Simulation summary

HgSe (P3221), +2.4% uniaxial strain along [1-100], other dimensions held by DFT (r2SCAN) → calculated electronic band gap 1.35 eV; vs observed: unstrained HgSe (F-43m): band gap 0.0 eV (zero-gap material)
CdPbSeTe (P4/nmm), at a pressure of 2 GPa by DFT (r2SCAN) → onset of the high-absorption region (α ≥ 10/μm) 1.513 eV, optical constant n at 193 nm 1.334, k (193 nm) 1.718